Computed values

1. (10-10) hexagonal InZr$_{3}$N$_{2}$ surface (space group P6$_{3}$/mmc): r2SCAN γ$_{surf}$ 1.57 J m⁻²
2. Hf6PtAl2 (space group P-62m), (10-10) surface: r2SCAN γ$_{surf}$ 2.04 J m⁻²
3. (110) monoclinic Cu$_{4}$AuAl surface (space group C2/m): r2SCAN γ$_{surf}$ 1.52 J m⁻²
4. (010) orthorhombic MnCoB surface (space group Fmmm): r2SCAN γ$_{surf}$ 2.56 J m⁻²
5. (30-1) monoclinic Cu$_{2}$ZnSiSe$_{2}$S$_{2}$ surface (space group C2): r2SCAN+rVV10 γ$_{surf}$ 0.66 J m⁻²
6. (201) monoclinic Nb$_{2}$Cr$_{2}$C$_{3}$ surface (space group C2/m), no spin: PBEsol γ$_{surf}$ 2.47 J m⁻²
7. (321) tetragonal Zr$_{5}$AlSn$_{2}$ surface (space group I4/mcm): r2SCAN γ$_{surf}$ 1.69 J m⁻²
8. LiTiIrAl (space group F-43m), (111) surface: r2SCAN γ$_{surf}$ 1.60 J m⁻²
9. PrGaTe2 (space group Pmc21), (010) surface: r2SCAN+rVV10 γ$_{surf}$ 0.56 J m⁻²
10. (210) orthorhombic YRhGa surface (space group Pnma): r2SCAN γ$_{surf}$ 1.26 J m⁻²
11. (211) tetragonal silver gallium sulfide surface: r2SCAN+rVV10 γ$_{surf}$ 0.71 J m⁻²
12. (102) orthorhombic TbFeB surface (space group Pnma): r2SCAN γ$_{surf}$ 1.50 J m⁻²
13. (041) orthorhombic YCu$_{4}$Si$_{2}$ surface (space group Cmmm): r2SCAN γ$_{surf}$ 1.41 J m⁻²
14. pyrophanite (manganese titanate), (10-17) surface: r2SCAN+U γ$_{surf}$ 0.96 J m⁻²
15. (100) cubic Ga$_{7}$AlSb$_{8}$ surface (space group F-43m): r2SCAN+rVV10 γ$_{surf}$ 0.87 J m⁻²
16. (10-11) rhombohedral Sr$_{3}$Nb$_{2}$O$_{8}$ surface (space group R-3m): r2SCAN+rVV10 γ$_{surf}$ 0.77 J m⁻²